{"formula": "wurtzite GaN", "sg": "P63mc", "case": "Fe on Ga's site next to interstitial Li, charge +1, spin 5/2, about Cs symmetry, nucleus: N with 3 Ga at 1.94 to 1.95 Å and 1 Fe at 1.97 Å, 1.97 Å from the atom with the most spin", "xc": "r2SCAN on HSE06 geometries", "¹⁴N quadrupole coupling constant e²qQ/h [MHz]": -0.66, "N↑ − N↓ in the atom's Voronoi cell [electrons]": 0.189}
{"formula": "Si2N2O", "sg": "Cmc21", "case": "C on N's site next to P on Si's site, charge +1, spin 1/2, about C1 symmetry, nucleus: N with 3 Si at 1.71 to 1.74 Å, 2.84 Å from the atom with the most spin", "xc": "r2SCAN on HSE06 geometries", "¹⁴N quadrupole coupling constant e²qQ/h [MHz]": -2.03, "N↑ − N↓ in the atom's Voronoi cell [electrons]": 0.035}
{"formula": "BN", "sg": "F-43m", "case": "O on N's site next to a vacancy of B, charge -1, spin 1/2, about Cs symmetry, nucleus: N with 4 B at 1.56 to 1.59 Å, 2.44 Å from the atom with the most spin, mean of 2 alike", "xc": "r2SCAN on HSE06 geometries", "¹⁴N quadrupole coupling constant e²qQ/h [MHz]": 0.13, "N↑ − N↓ in the atom's Voronoi cell [electrons]": 0.039}
{"formula": "wurtzite AlN", "sg": "P63mc, hexagonal", "case": "complex formed by a magnesium-on-aluminum substitution and a scandium-on-aluminum substitution, charge 0, spin 1/2, about Cs symmetry, nucleus: N with 4 Al at 1.89 Å, 2.9 Å from the atom with the most spin, mean of 2 alike", "xc": "r2SCAN on HSE06 geometries", "¹⁴N quadrupole coupling constant e²qQ/h [MHz]": 0.35, "N↑ − N↓ in the atom's Voronoi cell [electrons]": 0.058}
{"formula": "alpha-Al2O3", "sg": "R-3c, rhombohedral", "case": "complex formed by a nitrogen-on-oxygen substitution and the copper interstitial, charge +2, spin 1, about C1 symmetry, nucleus: N with 4 Al at 1.90 to 2.03 Å and 1 Cu at 1.94 Å, part of the defect, 1.94 Å from the atom with the most spin", "xc": "r2SCAN on HSE06 geometries", "¹⁴N quadrupole coupling constant e²qQ/h [MHz]": 3.68, "N↑ − N↓ in the atom's Voronoi cell [electrons]": 0.387}
{"formula": "beta-Si3N4", "sg": "P63/m, hexagonal", "case": "silver-on-silicon substitution, charge +1, spin 2, about Cs symmetry, nucleus: N with 2 Si at 1.71 Å and 1 Ag at 2.05 Å, 3.08 Å from the atom with the most spin", "xc": "r2SCAN on HSE06 geometries", "remark": "the ground state is unsure", "¹⁴N quadrupole coupling constant e²qQ/h [MHz]": 2.65, "N↑ − N↓ in the atom's Voronoi cell [electrons]": 0.495}